Calculated properties

GaAlN2 (space group Pca21) | DFT-r2SCAN | lattice constant a: 5.447 Å | lattice constant b: 6.291 Å | lattice constant c: 5.091 Å | density: 4.749 g/cm³ | mean distance to the nearest neighbour: 1.899 Å | shortest distance between two atoms: 1.881 Å
triclinic ordered Ir3Te7.5Se0.5 (space group P-1), widely separated impurity pair | PET-MAD-S 1.6 (machine-learned potential) | interaction energy of the pair (negative for attraction): 0.004 eV
orthorhombic WTiMo2Se8 (space group Imm2), neutral selenium vacancy (VSe) (site 4 of 4), 24-site supercell | optB88-vdW | density of states within about 0.4 eV of the Fermi level: 0.219 states/eV per atom
cubic cadmium hexafluorozirconate (CdZrF6) (space group Fm-3m), (001) face, slab thickness = 8.4 Å | MACE-MPA-0+D3(BJ) (machine-learned potential) | surface energy: 0.36 J/m2